Compound; Symmetry; Method; Superconducting transition temperature from isotropic Eliashberg theory [K]; experimental value
In₃LaTe₄; Pm-3m; isotropic Eliashberg theory in PBEsol; 1.7; -
LiN; Pmmm; isotropic Eliashberg theory in PBEsol; 0.0; -
PdHf₂H₂; I4/mmm; isotropic Eliashberg theory in PBEsol; 4.6; -
Al₂CuSrSi; I4mm; isotropic Eliashberg theory in PBEsol; 0.0; -
MgBaSiH; P4/nmm; isotropic Eliashberg theory in PBEsol; 1.0; -
Pb₂ScLu₃Te₂; P3m1; isotropic Eliashberg theory in PBEsol; 0.0; -
PdTl2; I4/mcm; isotropic Eliashberg theory in PBEsol; 0.8; superconducting temperature = 1.32 K (C16)
SrAl2Si2; I4/mmm; isotropic Eliashberg theory in r2SCAN; 0.0; SrAl2Si2 (122 type): superconducting temperature = 4.6 K (synthesized at high pressure)
Au₂Ca; I4/mmm; isotropic Eliashberg theory in PBEsol; 0.0; -
AgPd₂H₂; P-3m1; isotropic Eliashberg theory in r2SCAN; 1.1; -
Re₂Zr; Fd-3m; isotropic Eliashberg theory in r2SCAN; 17.5; Re2Zr (C14, P63/mmc): superconducting temperature = 5.9 K
CdIr₄Y; F-43m; isotropic Eliashberg theory in PBEsol; 13.7; -
Sn₂Sr; R-3m; isotropic Eliashberg theory in PBEsol; 0.0; -
OsZr₂; I4/mcm; isotropic Eliashberg theory in PBEsol; 1.2; -
PdAsSe; P2₁3; isotropic Eliashberg theory in PBEsol; 0.9; -
Al₃SrSi; P4/mmm; isotropic Eliashberg theory in PBEsol; 2.0; -
YAl; Pm-3m; isotropic Eliashberg theory in PBEsol; 0.0; -
Pd₂RaAs₂; P4/mmm; isotropic Eliashberg theory in PBEsol; 0.2; -
InLi₂; Cmcm; isotropic Eliashberg theory in PBEsol; 0.2; -
AlB2-type BeB₂; -; isotropic Eliashberg theory in PBEsol; 25.6; -
Bi₂Pt₃; R-3m; isotropic Eliashberg theory in PBEsol; 0.0; -
GaNi₅P; P4/mmm; isotropic Eliashberg theory in PBEsol; 0.0; -
Pd₂CaLiSb₂; P-3m1; isotropic Eliashberg theory in PBEsol; 3.0; -
RhScNaH₆; F-43m; isotropic Eliashberg theory in r2SCAN; 1.5; -
Nb₂BiS₄; R-3m; isotropic Eliashberg theory in PBEsol; 2.0; -
Cu₂Ba; P6/mmm; isotropic Eliashberg theory in PBEsol; 0.0; -
CdAu₂La₂; P4/mbm; isotropic Eliashberg theory in PBEsol; 0.8; -
L12 YAl3; Pm-3m; isotropic Eliashberg theory in PBEsol; 0.0; -
La4Th; I4/mmm; isotropic Eliashberg theory in PBEsol; 9.8; -
MgLi₂B₂; R-3m; isotropic Eliashberg theory in r2SCAN; 1.7; -
GaIn₃Ba₂; Cm; isotropic Eliashberg theory in PBEsol; 0.0; -
In₄Tl₄PdAc₂; P4/mmm; isotropic Eliashberg theory in PBEsol; 0.5; -